Simulation summary

Calculations on neutral antisite Rh on the In sublattice in Sc3RhIn3Sn2 (No. 157) (27-atom cell) with r²SCAN yield a density of states within about 0.4 eV of the Fermi energy of 0.388 states/eV per atom.